Formula, Space group, Theory, Remark, Highest phonon wavenumber at q = 0 (without LO–TO splitting) [cm-1]
ScInS2, R-3m, PBEsol, without LO-TO splitting, 315
ScAuIn, P-62m, PET-OMat-S (machine-learned potential), without LO-TO splitting, 200
orthorhombic BaMgS2, Pmmn, PET-OMat-S (machine-learned potential), without LO-TO splitting, 336
PtPd3Bi8, R-3, PBEsol, without LO-TO splitting, 161
HfTiGe, I4/mmm, PBEsol, without LO-TO splitting, 322
hexagonal Mg3ZnAl3, P63/m, PET-MAD-S 1.6 (machine-learned potential), without LO-TO splitting, 302
tetragonal FeZn2, I41/amd, r2SCAN, without LO-TO splitting, 245
LuH2Br, R-3m, BEEF-vdW, without LO-TO splitting, 1237